Simulation summary

compound  symmetry  case  method  remark  result
Cr2FeGaN  P4/mmm, #123  neutral antisite Fe on the Ga sublattice, supercell of 30 atoms  DFT-r2SCAN  -  total magnetization of the cell 47.19 μB
Zn8In8PO19  R3m, #160  -  DFT-PBEsol  -  max. atomic spin moment ms 0.292 μB
Sc3Ge2  R-3, #148  Ti-for-Sc substitution (13-fold site), sublattice concentration 1/18  DFT-HSE06  -  mean density of states in a window of roughly ±0.4 eV centred on EF 0.482 states/eV per atom
MoCrMnAl  F-43m, #216  -  DFT-r2SCAN  doubtful  average volume per atom 13 Å^3/atom